Simulation summary

DFT-r2SCAN gives the (1-10) surface of Ca4RhIn (space group P-1) a work function φ of 2.97 eV.

DFT-r2SCAN predicts that a (102) slab of calcium cobalt phosphide CaCo2P2 (space group I4/mmm, #139) has a work function φ of 4.08 eV.

r²SCAN+rVV10 gives a (001) slab of Ta-Cr compound Ta2Cr (space group I4/mmm, #139) a work function φ of 4.28 eV.

DFT-r2SCAN gives a (10-10) slab of iron titanium sulfide FeTi3S6 (space group P-31c, #163) a work function φ of 5.20 eV.

DFT-r2SCAN gives a (210) slab of beta-Mn-type W3Al2C a work function φ of 4.43 eV.

DFT-r2SCAN gives a (011) slab of calcium iridium silicide Ca3IrSi3 (space group Cmcm, #63) a work function φ of 2.46 eV.

DFT-r2SCAN predicts that a (110) slab of niobium vanadium silicide Nb4V2Si5 (space group Ibam, #72) has a work function φ of 4.97 eV.

DFT-r2SCAN predicts that a (10-11) slab of scandium titanium oxide ScTiO (space group P-3m1, #164) has a work function φ of 3.47 eV.